RPBE + Boltzmann transport predicts that Cd$_3$In (Pm$\bar{3}$m, #221) (remark: the same calculation in r2SCAN missed its lab check; the lattice has imaginary phonons at 295 K in one or more functionals) has a carrier mean free path of the electrons at 295 K, as the ρλ product over the electron-phonon resistivity of 6.73 nm and a current-weighted electron mean free path at 295 K of 7.00 nm. RPBE + Boltzmann transport predicts that TaB (Cmcm) (remark: the same calculation in r2SCAN missed its lab check) has an electron mean free path λ along a at 295 K, from the ρλ product and the phonon-limited resistivity of 15.6 nm, a phonon-limited electron mean free path at 295 K along the b axis, calculated as ρλ divided by the phonon-limited resistivity of 15.1 nm, a c-axis electron mean free path at 295 K, ρλ/ρ$_{ph}$ of 15.7 nm, a current-weighted electron mean free path along the a axis at 295 K of 17.1 nm, a λ$_e$ along b (current-weighted, T = 295 K) of 16.5 nm and a c-axis electron mean free path at 295 K (current-weighted average) of 17.0 nm. r2SCAN + Boltzmann transport gives VRh3 (Pm-3m) (remark: this method missed its lab check) a carrier mean free path of the electrons at 295 K, as the ρλ product over the electron-phonon resistivity of 9.02 nm and a current-weighted electron mean free path at 295 K of 10.5 nm. r2SCAN + SOC + Boltzmann transport predicts that MoNi3 (Pmmn) (with the a axis shorter than b) (remark: the same calculation in r2SCAN missed its lab check) has an electron mean free path λ along a at 295 K, from the ρλ product and the phonon-limited resistivity of 4.30 nm, a phonon-limited electron mean free path at 295 K along the b axis, calculated as ρλ divided by the phonon-limited resistivity of 4.82 nm, a c-axis electron mean free path at 295 K, ρλ/ρ$_{ph}$ of 4.64 nm, a current-weighted electron mean free path along the a axis at 295 K of 5.18 nm, a λ$_e$ along b (current-weighted, T = 295 K) of 5.22 nm and a c-axis electron mean free path at 295 K (current-weighted average) of 5.84 nm. RPBE + Boltzmann transport predicts that Ta$_2$Si (I4/mcm, #140) (remark: the same calculation in r2SCAN missed its lab check) has an electron mean free path λ along a at 295 K, from the ρλ product and the phonon-limited resistivity of 4.03 nm, a c-axis electron mean free path at 295 K, ρλ/ρ$_{ph}$ of 4.79 nm, a current-weighted electron mean free path along the a axis at 295 K of 4.52 nm and a c-axis electron mean free path at 295 K (current-weighted average) of 5.45 nm. r2SCAN + SOC + Boltzmann transport gives Ta$_2$AlC MAX phase (P6$_3$/mmc, #194) (remark: the same calculation in r2SCAN missed its lab check) an electron mean free path λ along a at 295 K, from the ρλ product and the phonon-limited resistivity of 8.54 nm, a c-axis electron mean free path at 295 K, ρλ/ρ$_{ph}$ of 6.40 nm, a current-weighted electron mean free path along the a axis at 295 K of 9.67 nm and a c-axis electron mean free path at 295 K (current-weighted average) of 7.38 nm. RPBE + Boltzmann transport gives Ca2MgPd2 (Immm) (remark: the same calculation in r2SCAN missed its lab check) an electron mean free path λ along a at 295 K, from the ρλ product and the phonon-limited resistivity of 23.3 nm, a phonon-limited electron mean free path at 295 K along the b axis, calculated as ρλ divided by the phonon-limited resistivity of 22.1 nm, a c-axis electron mean free path at 295 K, ρλ/ρ$_{ph}$ of 22.1 nm, a current-weighted electron mean free path along the a axis at 295 K of 23.9 nm, a λ$_e$ along b (current-weighted, T = 295 K) of 23.4 nm and a c-axis electron mean free path at 295 K (current-weighted average) of 24.1 nm. r2SCAN + Boltzmann transport predicts that θ-CuGa$_2$ (remark: this method missed its lab check) has an electron mean free path λ along a at 295 K, from the ρλ product and the phonon-limited resistivity of 14.0 nm, a c-axis electron mean free path at 295 K, ρλ/ρ$_{ph}$ of 14.1 nm, a current-weighted electron mean free path along the a axis at 295 K of 14.6 nm and a c-axis electron mean free path at 295 K (current-weighted average) of 14.3 nm. r2SCAN + SOC + Boltzmann transport gives antifluorite Rh$_2$As (remark: the same calculation in r2SCAN missed its lab check) a carrier mean free path of the electrons at 295 K, as the ρλ product over the electron-phonon resistivity of 22.7 nm and a current-weighted electron mean free path at 295 K of 23.1 nm. RPBE + Boltzmann transport predicts that B2 ScAg (remark: the same calculation in r2SCAN missed its lab check) has a carrier mean free path of the electrons at 295 K, as the ρλ product over the electron-phonon resistivity of 5.84 nm and a current-weighted electron mean free path at 295 K of 6.07 nm. PBEsol + Boltzmann transport predicts that NbRh (Pmma, #51) (remark: the same calculation in r2SCAN missed its lab check; the lattice has imaginary phonons at 295 K in one or more functionals; the mean free path is too short for Boltzmann transport to be reliable) has an electron mean free path λ along a at 295 K, from the ρλ product and the phonon-limited resistivity of 2.25 nm, a phonon-limited electron mean free path at 295 K along the b axis, calculated as ρλ divided by the phonon-limited resistivity of 2.03 nm, a c-axis electron mean free path at 295 K, ρλ/ρ$_{ph}$ of 2.87 nm, a current-weighted electron mean free path along the a axis at 295 K of 2.69 nm, a λ$_e$ along b (current-weighted, T = 295 K) of 2.74 nm and a c-axis electron mean free path at 295 K (current-weighted average) of 3.27 nm. PBEsol + Boltzmann transport gives AuAl (P2$_1$/m, #11) (remark: the same calculation in r2SCAN missed its lab check) a λ$_{xx}$ at 295 K from ρλ divided by the phonon-limited resistivity, along a of 11.8 nm, an electron mean free path at 295 K, as ρλ over the phonon-limited resistivity, yy, along b of 11.5 nm, an electron mean free path at 295 K (zz), ρλ divided by phonon-limited resistivity of 14.2 nm, an electron MFP weighted by current contribution, xx component along a, T = 295 K of 12.4 nm, a ⟨λ⟩_yy at 295 K, current-weighted, along the b axis of 13.2 nm and a ⟨λ⟩_zz at 295 K, current-weighted of 15.6 nm. r2SCAN + SOC + Boltzmann transport predicts that ScRu$_3$C (Pm$\bar{3}$m, #221) (remark: the same calculation in r2SCAN missed its lab check) has a carrier mean free path of the electrons at 295 K, as the ρλ product over the electron-phonon resistivity of 9.67 nm and a current-weighted electron mean free path at 295 K of 11.8 nm. PBEsol + Boltzmann transport gives CsCl-type RuSi (Pm$\bar{3}$m, #221) (remark: the same calculation in r2SCAN missed its lab check) a carrier mean free path of the electrons at 295 K, as the ρλ product over the electron-phonon resistivity of 40.3 nm and a current-weighted electron mean free path at 295 K of 45.1 nm. PBEsol + Boltzmann transport predicts that fluorite-type CoSi$_2$ (Fm$\bar{3}$m, #225) (remark: the same calculation in r2SCAN missed its lab check) has a carrier mean free path of the electrons at 295 K, as the ρλ product over the electron-phonon resistivity of 10.3 nm and a current-weighted electron mean free path at 295 K of 11.0 nm. PBEsol + Boltzmann transport predicts that Heusler Cu2HfAl (Fm-3m) (remark: the same calculation in r2SCAN missed its lab check) has a carrier mean free path of the electrons at 295 K, as the ρλ product over the electron-phonon resistivity of 8.75 nm and a current-weighted electron mean free path at 295 K of 8.89 nm. PBEsol + Boltzmann transport predicts that B19 MoRh (remark: the same calculation in r2SCAN missed its lab check; the lattice has imaginary phonons at 295 K in one or more functionals) has an electron mean free path λ along a at 295 K, from the ρλ product and the phonon-limited resistivity of 5.70 nm, a phonon-limited electron mean free path at 295 K along the b axis, calculated as ρλ divided by the phonon-limited resistivity of 5.52 nm, a c-axis electron mean free path at 295 K, ρλ/ρ$_{ph}$ of 6.78 nm, a current-weighted electron mean free path along the a axis at 295 K of 6.84 nm, a λ$_e$ along b (current-weighted, T = 295 K) of 6.42 nm and a c-axis electron mean free path at 295 K (current-weighted average) of 7.42 nm. r2SCAN + Boltzmann transport gives MgAg$_2$In (Fm$\bar{3}$m, #225) (remark: this method missed its lab check; the lattice has imaginary phonons at 295 K in one or more functionals) a carrier mean free path of the electrons at 295 K, as the ρλ product over the electron-phonon resistivity of 20.0 nm and a current-weighted electron mean free path at 295 K of 22.4 nm. RPBE + Boltzmann transport gives α-MoSi$_2$ (remark: the same calculation in r2SCAN missed its lab check) an electron mean free path λ along a at 295 K, from the ρλ product and the phonon-limited resistivity of 30.8 nm, a c-axis electron mean free path at 295 K, ρλ/ρ$_{ph}$ of 33.6 nm, a current-weighted electron mean free path along the a axis at 295 K of 32.9 nm and a c-axis electron mean free path at 295 K (current-weighted average) of 34.5 nm. PBEsol + Boltzmann transport predicts that LuOs$_2$Si$_2$ (I4/mmm, #139) (remark: the same calculation in r2SCAN missed its lab check) has an electron mean free path λ along a at 295 K, from the ρλ product and the phonon-limited resistivity of 6.88 nm, a c-axis electron mean free path at 295 K, ρλ/ρ$_{ph}$ of 6.29 nm, a current-weighted electron mean free path along the a axis at 295 K of 7.47 nm and a c-axis electron mean free path at 295 K (current-weighted average) of 6.60 nm. r2SCAN + Boltzmann transport gives Cu$_2$Al$_3$ (P$\bar{3}$m1, #164) (remark: this method missed its lab check) an electron mean free path λ along a at 295 K, from the ρλ product and the phonon-limited resistivity of 21.7 nm, a c-axis electron mean free path at 295 K, ρλ/ρ$_{ph}$ of 20.3 nm, a current-weighted electron mean free path along the a axis at 295 K of 23.1 nm and a c-axis electron mean free path at 295 K (current-weighted average) of 22.1 nm. PBEsol + Boltzmann transport gives WRh$_3$ (P6$_3$/mmc, #194) (remark: the same calculation in r2SCAN missed its lab check) an electron mean free path λ along a at 295 K, from the ρλ product and the phonon-limited resistivity of 5.57 nm, a c-axis electron mean free path at 295 K, ρλ/ρ$_{ph}$ of 4.81 nm, a current-weighted electron mean free path along the a axis at 295 K of 7.54 nm and a c-axis electron mean free path at 295 K (current-weighted average) of 6.38 nm. PBEsol + Boltzmann transport gives Ti$_3$SiC$_2$ MAX phase (remark: the same calculation in r2SCAN missed its lab check) an electron mean free path λ along a at 295 K, from the ρλ product and the phonon-limited resistivity of 11.0 nm, a c-axis electron mean free path at 295 K, ρλ/ρ$_{ph}$ of 7.81 nm, a current-weighted electron mean free path along the a axis at 295 K of 12.4 nm and a c-axis electron mean free path at 295 K (current-weighted average) of 8.84 nm. PBEsol + Boltzmann transport predicts that Cu3Ti-type Cu$_3$Sn (with b the longer of the a and b axes) (remark: the same calculation in r2SCAN missed its lab check) has an electron mean free path λ along a at 295 K, from the ρλ product and the phonon-limited resistivity of 18.0 nm, a phonon-limited electron mean free path at 295 K along the b axis, calculated as ρλ divided by the phonon-limited resistivity of 15.6 nm, a c-axis electron mean free path at 295 K, ρλ/ρ$_{ph}$ of 15.3 nm, a current-weighted electron mean free path along the a axis at 295 K of 18.8 nm, a λ$_e$ along b (current-weighted, T = 295 K) of 16.3 nm and a c-axis electron mean free path at 295 K (current-weighted average) of 16.1 nm. r2SCAN + SOC + Boltzmann transport predicts that hexagonal NiSb (remark: the same calculation in r2SCAN missed its lab check) has an electron mean free path λ along a at 295 K, from the ρλ product and the phonon-limited resistivity of 12.5 nm, a c-axis electron mean free path at 295 K, ρλ/ρ$_{ph}$ of 10.3 nm, a current-weighted electron mean free path along the a axis at 295 K of 13.0 nm and a c-axis electron mean free path at 295 K (current-weighted average) of 12.2 nm. RPBE + Boltzmann transport predicts that Al$_2$NiSc (Cmcm, #63) (remark: the same calculation in r2SCAN missed its lab check) has an electron mean free path λ along a at 295 K, from the ρλ product and the phonon-limited resistivity of 8.93 nm, a phonon-limited electron mean free path at 295 K along the b axis, calculated as ρλ divided by the phonon-limited resistivity of 7.06 nm, a c-axis electron mean free path at 295 K, ρλ/ρ$_{ph}$ of 8.68 nm, a current-weighted electron mean free path along the a axis at 295 K of 9.88 nm, a λ$_e$ along b (current-weighted, T = 295 K) of 7.90 nm and a c-axis electron mean free path at 295 K (current-weighted average) of 9.25 nm. RPBE + Boltzmann transport predicts that FeB-type TiB (remark: the same calculation in r2SCAN missed its lab check) has an electron mean free path λ along a at 295 K, from the ρλ product and the phonon-limited resistivity of 7.05 nm, a phonon-limited electron mean free path at 295 K along the b axis, calculated as ρλ divided by the phonon-limited resistivity of 5.95 nm, a c-axis electron mean free path at 295 K, ρλ/ρ$_{ph}$ of 6.94 nm, a current-weighted electron mean free path along the a axis at 295 K of 7.09 nm, a λ$_e$ along b (current-weighted, T = 295 K) of 6.67 nm and a c-axis electron mean free path at 295 K (current-weighted average) of 7.13 nm. PBEsol + Boltzmann transport predicts that MoPt$_2$ (Immm, #71) (remark: the same calculation in r2SCAN missed its lab check; the lattice has imaginary phonons at 295 K in one or more functionals) has an electron mean free path λ along a at 295 K, from the ρλ product and the phonon-limited resistivity of 5.73 nm, a phonon-limited electron mean free path at 295 K along the b axis, calculated as ρλ divided by the phonon-limited resistivity of 6.40 nm, a c-axis electron mean free path at 295 K, ρλ/ρ$_{ph}$ of 6.06 nm, a current-weighted electron mean free path along the a axis at 295 K of 8.23 nm, a λ$_e$ along b (current-weighted, T = 295 K) of 6.92 nm and a c-axis electron mean free path at 295 K (current-weighted average) of 6.78 nm. r2SCAN + SOC + Boltzmann transport predicts that MgNi$_2$Sn (Fm$\bar{3}$m, #225) (remark: the same calculation in r2SCAN missed its lab check) has a carrier mean free path of the electrons at 295 K, as the ρλ product over the electron-phonon resistivity of 9.49 nm and a current-weighted electron mean free path at 295 K of 13.2 nm. r2SCAN + SOC + Boltzmann transport gives L12 NbRu3 (Pm-3m) (remark: the same calculation in r2SCAN missed its lab check; the mean free path is too short for Boltzmann transport to be reliable) a carrier mean free path of the electrons at 295 K, as the ρλ product over the electron-phonon resistivity of 3.71 nm and a current-weighted electron mean free path at 295 K of 4.88 nm. RPBE + Boltzmann transport predicts that PdAl$_2$ (Fm$\bar{3}$m, #225) (remark: the same calculation in r2SCAN missed its lab check) has a carrier mean free path of the electrons at 295 K, as the ρλ product over the electron-phonon resistivity of 11.9 nm and a current-weighted electron mean free path at 295 K of 12.6 nm. PBEsol + Boltzmann transport predicts that L12 ZrRh$_3$ (Pm$\bar{3}$m, #221) (remark: the same calculation in r2SCAN missed its lab check) has a carrier mean free path of the electrons at 295 K, as the ρλ product over the electron-phonon resistivity of 6.26 nm and a current-weighted electron mean free path at 295 K of 7.58 nm.